First-principles data

With HLE17, we obtain for mu-Mo6Co7 a net magnetic moment of 0.91 μB per atom.
With SCAN, we obtain for IrAl2 (Fm-3m) (+1% uniaxial deformation along [111]) a volume of 16.5 Å³ per atom.
With PET-OMAD-S (machine-learned potential), we obtain for NbVMo4 (P21/m) ((001) biaxial strain, ε = +1.2%) an energy relative to the unstrained cell of 4.046 meV/atom and a mean in-plane stress, positive in tension of 3.563 GPa.
With GGA-PBEsol, we obtain for Al6N4PAs (P3m1) a calculated band gap of 0.00 eV.
Calculations on Nb2ZrGeO8 (I-42m) with MACE-MPA-0 (machine-learned potential) (remark: without LO-TO splitting) yield a highest zone-center phonon frequency of 667 cm⁻¹.
With r²SCAN, we obtain for C14H14N4O4 (P-1) (+4.5% biaxial strain in the (100) plane) (remark: doubtful) a mean electron effective mass of 7.32 electron masses.
With GGA-PBEsol, we obtain for Cd2BiPO6 (Cmc21) a mean electron effective mass of 1.00 electron masses.
Calculations on InBiSe2 (R3m) (+1% uniaxial strain along [1-100]) with rVV10 yield a calculated band gap of 0.29 eV.